First-principles data

Within DD-r²SCANH with spin-orbit coupling, orthorhombic KWSbO6 (Ima2) is found to have a calculated band gap of 5.75 eV.

Within r²SCAN+U, orthorhombic Rb3Ni2F8 (Pmma) is found to have a mass per unit volume of 4.20 g/cc and a decomposition energy (negative if stable) of 19 meV/atom.

orthorhombic LiAlSeBr2 (C222_1) (gap: HSE06, wavelength: 589, thickness: 500) was studied in an independent-particle absorption spectrum (r²SCAN, shifted to HSE06's gap), where its Abbe number (ν_d) equals 27.8.

triclinic ordered Cs3GdI2.5Cl3.5 (P1) was studied in PBE, where its mass per unit volume equals 3.18 g/cc, its decomposition energy (negative if stable) equals 27 meV/atom and its cohesive energy equals 3.34 eV atom⁻¹.

Within PBE, rhombohedral indium hydroxide (In(OH)3) (R3c) (compare: structure) is found to have a volume per atom (PBE) of 9.79 A^3/atom and an energy of formation calculated with the PBE functional of -1.194 eV atom⁻¹. Experiment gives In(OH)3 (Im-3) a formation enthalpy of -895 kJ/mol (298 K).

monoclinic ordered BaAs0.5P2.5 (Cm) was studied in r2SCAN, where its mass per unit volume equals 4.15 g/cc, its decomposition energy (negative if stable) equals 44 meV/atom, its cohesive energy equals 3.77 eV atom⁻¹ and its electronic density of states at the Fermi level N(E_F) equals 0.01 per eV per atom.

Within r²SCAN+rVV10, rhombohedral In2GeTe4 (R-3m) is found to have a cell volume per atom of 30.1 A^3/atom.

orthorhombic Mg2SbN3 (Aem2) was studied in r2SCAN, where its mass per unit volume equals 4.15 g/cc, its decomposition energy (negative if stable) equals 67 meV/atom and its cohesive energy equals 3.85 eV atom⁻¹.

Within r²SCAN+rVV10, tetragonal Tl2AlF5 (P4/mmm) is found to have an E_f of -2.93 eV atom⁻¹.

Li2WO4·H2O (P2/c) was studied in r²SCAN+rVV10, where its cell volume per atom equals 9.9 A^3/atom.

triclinic HgMo6S8 (P-1) was studied in r2SCAN, where its cell volume per atom equals 20.2 A^3/atom.

Within HSE06, ReO3-type scandium fluoride is found to have a calculated direct band gap of 9.34 eV.